A neutral V$_\text{N}$ center (site 2 of 2) in In$_{3}$N$_{2}$As (space group P6$_{3}$mc, hexagonal) (36 atoms per supercell) was studied in GGA-PBE, where its computed highest occupied to lowest unoccupied eigenvalue gap equals 0.000 eV.
A neutral Ge$_\text{Pb}$ center (site 2 of 3) in Pb$_{3}$GeSi$_{3}$C$_{5}$ (space group P3m1, trigonal) (36 atoms per supercell) was studied in GGA-PBEsol, where its computed highest occupied to lowest unoccupied eigenvalue gap equals 0.000 eV.
Within PBE0, a neutral V$_\text{O}$ center (next to 2 Sc) in ScPb$_{2}$NbO$_{6}$ (space group Amm2, orthorhombic) (30 atoms per supercell) is found to have a computed highest occupied to lowest unoccupied eigenvalue gap of 2.319 eV.
A neutral Al vacancy in BiFe2AlO6 (space group R3) (40-atom cell) was studied in r2SCAN0, where its computed highest occupied to lowest unoccupied eigenvalue gap equals 1.581 eV, its net spin magnetisation per cell equals 3 μB and its maximum local spin moment equals 4.041 μB.
Within GGA-PBEsol, N substituting for O (site 1 of 4) in HfZrSi2O8 (space group P-4m2) (12.5% N) is found to have a computed highest occupied to lowest unoccupied eigenvalue gap of 0.171 eV.
Within GGA-PBEsol, a neutral B$_\text{i}$ center in half-Heusler lanthanum platinum bismuthide (24 atoms per supercell) (remark: doubtful: the moment doesn't fit the electron count, so bands are partly filled on this k-mesh) is found to have a computed highest occupied to lowest unoccupied eigenvalue gap of 0.000 eV.
A Pd$_\text{Li}$ center in LiNbO3-type lithium tantalate (1 in every 8 substituted) was studied in B3LYP, where its computed highest occupied to lowest unoccupied eigenvalue gap equals 0.000 eV, its net spin magnetisation per cell equals 1 μB and its maximum local spin moment equals 0.784 μB.
A P$_\text{O}$ center (site 1 of 3) in tantala (Ta$_{2}$O$_{5}$) (space group C2/m, monoclinic) (5% P doping) was studied in PBE0@PBE, where its computed highest occupied to lowest unoccupied eigenvalue gap equals 2.196 eV, its net spin magnetisation per cell equals 1 μB and its maximum local spin moment equals 0.287 μB.